DFT results

ZrMoRu2 [Fm-3m]; r²SCAN; magnetic moment: 0.3 μB/atom
Cs6SrS4 [P63mc]; r²SCAN; magnetic moment: 0.0 μB/atom
PbCuO₂ [P4/nmm, no. 129]; r²SCAN+rVV10; magnetic moment: 0.0 μB/atom
KMn₂HS₂ [P4/mmm, no. 123]; r²SCAN; magnetic moment: 0.0 μB/atom
IBr [Cmcm, no. 63]; r²SCAN+rVV10; magnetic moment: 0.0 μB/atom
MgAgAs-type LuNiSb; GGA-PBE; magnetic moment: 0.0 μB/atom
LiZnPS₄ [P-42₁m, no. 113]; r²SCAN+rVV10; magnetic moment: 0.0 μB/atom
GdRu₂ [P6₃/mmc, no. 194]; r²SCAN; magnetic moment: 2.1 μB/atom [expt.: saturation moment per atom 2.1 μB (MgZn2 type, 0 K)]
CuSi₂N₃ [Cmc2₁, no. 36]; HSE; magnetic moment: 0.0 μB/atom
Mn₂CoPd₄ [P2/m, no. 10]; r²SCAN (remark: the magnetic order is undecided); magnetic moment: 1.2 μB/atom
Y₂Co₇ [R-3m, no. 166]; GGA-PBE; magnetic moment: 1.0 μB/atom [expt.: Y2Co7 (phase not stated): saturation moment per atom 0.822 μB]
Mn₅Sb₂O₁₂ [R-3, no. 148]; r²SCAN; magnetic moment: 0.0 μB/atom